* BaTa₆O₁₆ [Amm2], mobile holes (h⁺): HSE06 with spin–orbit coupling thermoelectric power at room temperature and a carrier density of 1e+18 cm⁻³ 629 uV/K, thermoelectric power at room temperature and a carrier density of 1e+19 cm⁻³ 431 uV/K, thermoelectric power at room temperature and a carrier density of 1e+20 cm⁻³ 235 uV/K, thermoelectric power at room temperature and a carrier density of 1e+21 cm⁻³ 60 uV/K
* ScNbNi₂Sn₂ [R3m], electrons as charge carriers: HSE06 with spin–orbit coupling thermoelectric power at room temperature and a carrier density of 1e+18 cm⁻³ -579 uV/K, thermoelectric power at room temperature and a carrier density of 1e+19 cm⁻³ -382 uV/K, thermoelectric power at room temperature and a carrier density of 1e+20 cm⁻³ -190 uV/K, thermoelectric power at room temperature and a carrier density of 1e+21 cm⁻³ -51 uV/K
* LaInOSe₂ [P4/nmm], mobile holes (h⁺): r²SCAN with spin–orbit coupling (remark: The undoped crystal's own electrons and holes change the coefficient by 10 μV/K or more up to 10¹⁸ per cm³ at 900 K, and the second set's often at heavier doping and lower temperature too. Those values hang on the gap, and on giving electrons and holes the same relaxation time. r2SCAN usually makes a gap too narrow. HSE06 gives these bands a gap of 1.59 eV) thermoelectric power at room temperature and a carrier density of 1e+18 cm⁻³ 474 uV/K, thermoelectric power at room temperature and a carrier density of 1e+19 cm⁻³ 280 uV/K, thermoelectric power at room temperature and a carrier density of 1e+20 cm⁻³ 115 uV/K, thermoelectric power at room temperature and a carrier density of 1e+21 cm⁻³ 56 uV/K
* Sr₂Mg₃H₁₀ [C2/m], mobile holes (h⁺): HSE06 with spin–orbit coupling thermoelectric power at room temperature and a carrier density of 1e+18 cm⁻³ 582 uV/K, thermoelectric power at room temperature and a carrier density of 1e+19 cm⁻³ 385 uV/K, thermoelectric power at room temperature and a carrier density of 1e+20 cm⁻³ 200 uV/K, thermoelectric power at room temperature and a carrier density of 1e+21 cm⁻³ 63 uV/K
* Hf₂ZrPt₄Sb₄ [I-42m], mobile holes (h⁺): HSE06 with spin–orbit coupling thermoelectric power at room temperature and a carrier density of 1e+18 cm⁻³ 505 uV/K, thermoelectric power at room temperature and a carrier density of 1e+19 cm⁻³ 312 uV/K, thermoelectric power at room temperature and a carrier density of 1e+20 cm⁻³ 149 uV/K, thermoelectric power at room temperature and a carrier density of 1e+21 cm⁻³ 53 uV/K
* BaZn3ScGaO7 [P63mc], electrons: r²SCAN with spin–orbit coupling thermoelectric power at room temperature and a carrier density of 1e+18 cm⁻³ -358 uV/K, thermoelectric power at room temperature and a carrier density of 1e+19 cm⁻³ -173 uV/K, thermoelectric power at room temperature and a carrier density of 1e+20 cm⁻³ -48 uV/K
* AgCuAl₂Se₄ [I-42m], electrons as charge carriers: r²SCAN with spin–orbit coupling thermoelectric power at room temperature and a carrier density of 1e+18 cm⁻³ -262 uV/K, thermoelectric power at room temperature and a carrier density of 1e+19 cm⁻³ -100 uV/K, thermoelectric power at room temperature and a carrier density of 1e+20 cm⁻³ -27 uV/K
* NaBrO₂·3H₂O [P-1], electrons as charge carriers: r²SCAN with spin–orbit coupling thermoelectric power at room temperature and a carrier density of 1e+18 cm⁻³ -646 uV/K, thermoelectric power at room temperature and a carrier density of 1e+19 cm⁻³ -447 uV/K, thermoelectric power at room temperature and a carrier density of 1e+20 cm⁻³ -250 uV/K, thermoelectric power at room temperature and a carrier density of 1e+21 cm⁻³ -74 uV/K
* cubic spinel CdIn₂O₄, electrons as charge carriers: HSE06 with spin–orbit coupling thermoelectric power at room temperature and a carrier density of 1e+18 cm⁻³ -303 uV/K, thermoelectric power at room temperature and a carrier density of 1e+19 cm⁻³ -128 uV/K, thermoelectric power at room temperature and a carrier density of 1e+20 cm⁻³ -34 uV/K
* Sr₂In₂O₅ [C2/m], mobile holes (h⁺): HSE06 with spin–orbit coupling thermoelectric power at room temperature and a carrier density of 1e+18 cm⁻³ 652 uV/K, thermoelectric power at room temperature and a carrier density of 1e+19 cm⁻³ 454 uV/K, thermoelectric power at room temperature and a carrier density of 1e+20 cm⁻³ 258 uV/K, thermoelectric power at room temperature and a carrier density of 1e+21 cm⁻³ 93 uV/K
* ThRh₂ [P6₃/mmc], mobile holes (h⁺): r²SCAN with spin–orbit coupling (remark: The undoped crystal's own electrons and holes change the coefficient by 10 μV/K or more up to 10²¹ per cm³ at 300 K, up to 10²¹ at 600 K and up to 10²¹ at 900 K, and the second set's often at heavier doping and lower temperature too. Those values, of which some even have their sign reversed, hang on the overlap, and on giving electrons and holes the same relaxation time. HSE06 gives these bands no gap) thermoelectric power at room temperature and a carrier density of 1e+18 cm⁻³ -5 uV/K, thermoelectric power at room temperature and a carrier density of 1e+19 cm⁻³ -5 uV/K, thermoelectric power at room temperature and a carrier density of 1e+20 cm⁻³ -4 uV/K, thermoelectric power at room temperature and a carrier density of 1e+21 cm⁻³ 10 uV/K
* Sr₃LaTa₃O₁₂ [R3m], electrons as charge carriers: HSE06 with spin–orbit coupling thermoelectric power at room temperature and a carrier density of 1e+18 cm⁻³ -530 uV/K, thermoelectric power at room temperature and a carrier density of 1e+19 cm⁻³ -336 uV/K, thermoelectric power at room temperature and a carrier density of 1e+20 cm⁻³ -171 uV/K, thermoelectric power at room temperature and a carrier density of 1e+21 cm⁻³ -66 uV/K
* CaSnF6 [Fm-3m], holes: r²SCAN with spin–orbit coupling (remark: The holes are so heavy that they may hop rather than move in bands, which the calculation assumes) thermoelectric power at room temperature and a carrier density of 1e+18 cm⁻³ 833 uV/K, thermoelectric power at room temperature and a carrier density of 1e+19 cm⁻³ 634 uV/K, thermoelectric power at room temperature and a carrier density of 1e+20 cm⁻³ 436 uV/K, thermoelectric power at room temperature and a carrier density of 1e+21 cm⁻³ 237 uV/K
* β-SeO2 [Pmc21], electrons: r²SCAN with spin–orbit coupling thermoelectric power at room temperature and a carrier density of 1e+18 cm⁻³ -622 uV/K, thermoelectric power at room temperature and a carrier density of 1e+19 cm⁻³ -424 uV/K, thermoelectric power at room temperature and a carrier density of 1e+20 cm⁻³ -233 uV/K, thermoelectric power at room temperature and a carrier density of 1e+21 cm⁻³ -82 uV/K
* AgMgF₃ [R-3c], mobile holes (h⁺): HSE06 with spin–orbit coupling (remark: The holes are so heavy that they may hop rather than move in bands, which the calculation assumes) thermoelectric power at room temperature and a carrier density of 1e+18 cm⁻³ 867 uV/K, thermoelectric power at room temperature and a carrier density of 1e+19 cm⁻³ 669 uV/K, thermoelectric power at room temperature and a carrier density of 1e+20 cm⁻³ 470 uV/K, thermoelectric power at room temperature and a carrier density of 1e+21 cm⁻³ 273 uV/K
* stannite CuZn₂GaSe₄, mobile holes (h⁺): r²SCAN with spin–orbit coupling (remark: The undoped crystal's own electrons and holes change the coefficient by 10 μV/K or more up to 10¹⁸ per cm³ at 900 K, and the second set's often at heavier doping and lower temperature too. Those values hang on the gap, and on giving electrons and holes the same relaxation time. r2SCAN usually makes a gap too narrow. HSE06 gives these bands a gap of 1.73 eV) thermoelectric power at room temperature and a carrier density of 1e+18 cm⁻³ 508 uV/K, thermoelectric power at room temperature and a carrier density of 1e+19 cm⁻³ 319 uV/K, thermoelectric power at room temperature and a carrier density of 1e+20 cm⁻³ 165 uV/K, thermoelectric power at room temperature and a carrier density of 1e+21 cm⁻³ 74 uV/K